First-principles data

Sr-Cu-Sn compound SrCu₂Sn₂ in #12
functional: PBEsol with spin–orbit coupling
plasma frequency: 4.9 eV
root-mean-square Fermi velocity: 0.72 ×10⁶ m/s
DOS at E_F summed over both spin channels: 0.38 per eV per atom
λ: 0.36
transport electron-phonon coupling constant: 0.36
λ_tr-weighted median phonon energy: 11 meV

lanthanum monogermanide in #63
functional: r2SCAN
ω_p (E ∥ a): 2.5 eV
ω_p (E ∥ b): 3.2 eV
c-axis plasma frequency: 3.1 eV

Ho-Zn compound HoZn₂ in #74
functional: r2SCAN
plasma frequency: 4.3 eV
root-mean-square Fermi velocity: 0.52 ×10⁶ m/s
DOS at E_F summed over both spin channels: 0.49 per eV per atom
λ: 0.45
transport electron-phonon coupling constant: 0.48
λ_tr-weighted median phonon energy: 11 meV

Mn-Pd compound MnPd₄ in #87
functional: PBEsol
plasma frequency per spin channel: 2.2 eV
DOS at E_F per spin channel: 0.59 per eV per atom
λ_e-ph (spin-up and spin-down carriers, each): 0.24
transport EPC parameter in each spin channel: 0.25

VO2(B) in C2/m
functional: PBEsol
spin-resolved plasma frequency (majority channel): 1.7 eV
density of states at the Fermi energy in the majority spin channel: 0.44 per eV per atom
majority-spin electron–phonon coupling constant λ: 0.96
transport EPC parameter in the majority spin channel: 0.95

Zr-Ag compound Zr₂Ag in #139
functional: r2SCAN
plasma frequency: 3.9 eV
root-mean-square Fermi velocity: 0.48 ×10⁶ m/s
DOS at E_F summed over both spin channels: 0.52 per eV per atom
λ: 0.35
transport electron-phonon coupling constant: 0.35
λ_tr-weighted median phonon energy: 11 meV

Pt5ZnAs in P4/mmm
functional: r2SCAN
plasma frequency: 4.4 eV
root-mean-square Fermi velocity: 0.50 ×10⁶ m/s
DOS at E_F summed over both spin channels: 0.45 per eV per atom
λ: 0.39
transport electron-phonon coupling constant: 0.41
λ_tr-weighted median phonon energy: 9.2 meV

Ho-Pt compound HoPt in #62
functional: r2SCAN
plasma frequency: 4.1 eV
root-mean-square Fermi velocity: 0.51 ×10⁶ m/s
Allen–Dynes logarithmically averaged phonon energy: 9.4 meV
Allen–Dynes root-mean-square phonon frequency ω_2: 11 meV
λ⟨ω²⟩: 34 meV²
median phonon energy weighted by α²F(ω)/ω: 10 meV

protactinium arsenide (PaAs) in #225
functional: PBEsol with spin–orbit coupling
plasma frequency: 2.5 eV
root-mean-square Fermi velocity: 0.19 ×10⁶ m/s
DOS at E_F summed over both spin channels: 1.43 per eV per atom
λ: 0.09
transport electron-phonon coupling constant: 0.09
λ_tr-weighted median phonon energy: 13 meV

τ-Al₃B₆Co₂₀
functional: PBEsol
spin-resolved plasma frequency (majority channel): 1.4 eV
majority-spin electron–phonon coupling constant λ: 0.15
transport EPC parameter in the majority spin channel: 0.16
ω_p for minority-spin electrons: 1.3 eV
minority-spin density of states at the Fermi level: 0.85 per eV per atom
electron-phonon coupling strength in the minority spin channel: 0.63

Zr-Ru-Al compound ZrRu₄Al₃ in #123
functional: r2SCAN
plasma frequency: 5.1 eV
root-mean-square Fermi velocity: 0.43 ×10⁶ m/s
DOS at E_F summed over both spin channels: 0.76 per eV per atom
λ: 0.34
transport electron-phonon coupling constant: 0.35
λ_tr-weighted median phonon energy: 19 meV

zirconium tin telluride (ZrSnTe) in #129
functional: PBEsol with spin–orbit coupling
plasma frequency: 2.1 eV
root-mean-square Fermi velocity: 0.43 ×10⁶ m/s
DOS at E_F summed over both spin channels: 0.22 per eV per atom
λ: 0.14
transport electron-phonon coupling constant: 0.16
λ_tr-weighted median phonon energy: 16 meV

vanadium germanide (V₇Ge) in #200
functional: r2SCAN
plasma frequency: 2.8 eV
root-mean-square Fermi velocity: 0.20 ×10⁶ m/s
Allen–Dynes logarithmically averaged phonon energy: 24 meV
Allen–Dynes root-mean-square phonon frequency ω_2: 27 meV
λ⟨ω²⟩: 480 meV²
median phonon energy weighted by α²F(ω)/ω: 26 meV

BaTaS3 in P63/mmc
functional: PBEsol with spin–orbit coupling
ω_p (E ∥ a): 1.8 eV
c-axis plasma frequency: 3.5 eV

Sr-Au compound SrAu₂ in #74
functional: r2SCAN
plasma frequency: 4.7 eV
root-mean-square Fermi velocity: 0.87 ×10⁶ m/s
Allen–Dynes logarithmically averaged phonon energy: 6.2 meV
Allen–Dynes root-mean-square phonon frequency ω_2: 8.0 meV
λ⟨ω²⟩: 20 meV²
median phonon energy weighted by α²F(ω)/ω: 5.1 meV

rhombohedral molybdenum diboride
functional: r2SCAN
ω_p (E ∥ a): 5.6 eV
c-axis plasma frequency: 7.5 eV

Ir-Zr-In compound Ir₂ZrIn in #139
functional: r2SCAN
plasma frequency: 5.2 eV
root-mean-square Fermi velocity: 0.87 ×10⁶ m/s
DOS at E_F summed over both spin channels: 0.23 per eV per atom
λ: 0.19
transport electron-phonon coupling constant: 0.21
λ_tr-weighted median phonon energy: 13 meV

C14 Laves phase Cd₂Yb
functional: r2SCAN
plasma frequency: 3.8 eV
root-mean-square Fermi velocity: 0.46 ×10⁶ m/s
DOS at E_F summed over both spin channels: 0.63 per eV per atom
λ: 0.20
transport electron-phonon coupling constant: 0.21
λ_tr-weighted median phonon energy: 8.6 meV

MgZr2 in R-3m
functional: r2SCAN
plasma frequency: 3.5 eV
root-mean-square Fermi velocity: 0.50 ×10⁶ m/s
Allen–Dynes logarithmically averaged phonon energy: 12 meV
Allen–Dynes root-mean-square phonon frequency ω_2: 14 meV
λ⟨ω²⟩: 100 meV²
median phonon energy weighted by α²F(ω)/ω: 10 meV

Ca-Ag compound CaAg₂ in #74
functional: r2SCAN
plasma frequency: 5.3 eV
root-mean-square Fermi velocity: 0.84 ×10⁶ m/s
Allen–Dynes logarithmically averaged phonon energy: 9.0 meV
Allen–Dynes root-mean-square phonon frequency ω_2: 12 meV
λ⟨ω²⟩: 30 meV²
median phonon energy weighted by α²F(ω)/ω: 9.8 meV

yttrium nickel germanide (YNi₂Ge₂) in #139
functional: r2SCAN
plasma frequency: 4.9 eV
root-mean-square Fermi velocity: 0.51 ×10⁶ m/s
DOS at E_F summed over both spin channels: 0.56 per eV per atom
λ: 0.44
transport electron-phonon coupling constant: 0.47
λ_tr-weighted median phonon energy: 12 meV

titanium vanadium gallium carbide (TiV₃Ga₂C₂) in #156
functional: r2SCAN
plasma frequency: 3.0 eV
root-mean-square Fermi velocity: 0.31 ×10⁶ m/s
Allen–Dynes logarithmically averaged phonon energy: 30 meV
Allen–Dynes root-mean-square phonon frequency ω_2: 40 meV
λ⟨ω²⟩: 410 meV²
median phonon energy weighted by α²F(ω)/ω: 32 meV

Ca-Ni-Ga compound Ca₂NiGa in #160
functional: r2SCAN
plasma frequency: 4.5 eV
root-mean-square Fermi velocity: 0.51 ×10⁶ m/s
DOS at E_F summed over both spin channels: 0.82 per eV per atom
λ: 0.57
transport electron-phonon coupling constant: 0.52
λ_tr-weighted median phonon energy: 11 meV

Y-Ir-Au-In compound Y₃Ir₂AuIn₃ in #189
functional: PBEsol with spin–orbit coupling
plasma frequency: 3.4 eV
root-mean-square Fermi velocity: 0.35 ×10⁶ m/s
DOS at E_F summed over both spin channels: 0.77 per eV per atom
λ: 0.52
transport electron-phonon coupling constant: 0.53
λ_tr-weighted median phonon energy: 12 meV